Calculated properties

MACE-MPA-0 (machine-learned potential) gives Hf3ZrTaS6Se4 (Cm) (remark: doubtful: it includes the strain energy of another functional's geometry) a ΔH_mix relative to Hf3Zr2S6Se4 (Cm) and Hf3Ta2S6Se4 (Cm) of 0.862 meV/atom.